| Crystal | Case | Method | Remark | (+1/0) charge-state transition level above the valence-band edge of β-Ga2O3 [eV] |
|---|---|---|---|---|
| H_i near the amorphous-SiO2/β-Ga2O3(-201) heterointerface | 5.2 Å into the β-Ga2O3 from interface 1, bonded to 1 O at charge +1, bonded to 1 Ga at charge -1 | TASK | one site in one model; one charge is only metastable; the H stays a proton, with its electrons on the stack's own atoms; its depth differs with its charge; the same calculation in HSE06 missed its lab check | 4.48 |